DFT results

With LDA, we obtain for Al4P2AsSb in Amm2, no. 38 (under biaxial strain of +1.5% in the (001) plane) a volume per atom of 23 Å³/atom.